{"formula": "ZnSr3S4", "sg": "P4/mmm, no. 123", "xc": "PBEsol", "hole effective mass (harmonic mean over directions) [m_0]": 0.743, "modulus of rigidity (Hill average) [GPa]": 32.58, "Hill-averaged Young's modulus [GPa]": 81.70, "elastic tensor component C11 [GPa]": 94.18, "elastic tensor component C12 [GPa]": 42.12}
{"formula": "Na3Sr3Sb2Bi", "sg": "P-62m, no. 189", "xc": "optB88-vdW", "hole effective mass (harmonic mean over directions) [m_0]": 0.230}
{"formula": "N", "sg": "P42/mnm", "case": "at 1 GPa", "xc": "rVV10", "hole effective mass (harmonic mean over directions) [m_0]": 4.100}
{"formula": "InAg2F5", "sg": "Cmcm, no. 63", "case": "+1% biaxial strain in the (010) plane", "xc": "r²SCAN", "remark": "doubtful", "hole effective mass (harmonic mean over directions) [m_0]": 4.000}
{"formula": "NiAs-type beryllium selenide", "case": "at 8 GPa", "xc": "PBEsol", "hole effective mass (harmonic mean over directions) [m_0]": 0.393}
{"formula": "C5FeO5", "sg": "C2/c, no. 15", "case": "+2.4% biaxial strain in the (100) plane, other dimensions held", "xc": "r2SCAN+rVV10", "remark": "doubtful", "hole effective mass (harmonic mean over directions) [m_0]": 6.528}
{"formula": "ordered Ga0.8Al0.2As", "sg": "I-4, no. 82", "case": "+1.5% biaxial strain in the (001) plane", "xc": "r²SCAN", "hole effective mass (harmonic mean over directions) [m_0]": 0.141, "E_strain [meV per atom]": 3.698, "avg. in-plane stress (+ = tension) [GPa]": 1.770}
{"formula": "MoSe2 (molybdenum diselenide)", "sg": "P-6m2, no. 187", "case": "at 4 GPa", "xc": "LDA", "hole effective mass (harmonic mean over directions) [m_0]": 0.988, "experiment": "MoSe2 (phase not stated): hole mass = 0.67 m_e (monolayer, spin-resolved, lighter of two spin-split valence bands)"}
{"formula": "WSSe", "sg": "P-6m2, no. 187", "case": "-1% biaxial strain in the (0001) plane", "xc": "r2SCAN+D3(BJ)", "hole effective mass (harmonic mean over directions) [m_0]": 0.754, "E_strain [meV per atom]": 3.479, "avg. in-plane stress (+ = tension) [GPa]": -2.870}
{"formula": "Sc3Y2Ga2N7", "sg": "R3m", "case": "at 6 GPa", "xc": "r²SCAN", "hole effective mass (harmonic mean over directions) [m_0]": 0.605}
{"formula": "ordered CdPbSe0.5Te1.5", "sg": "Amm2, no. 38", "xc": "BLYP", "hole effective mass (harmonic mean over directions) [m_0]": 0.603}
{"formula": "Sc2H2FBr3", "sg": "P3m1", "xc": "LDA", "hole effective mass (harmonic mean over directions) [m_0]": 1.377}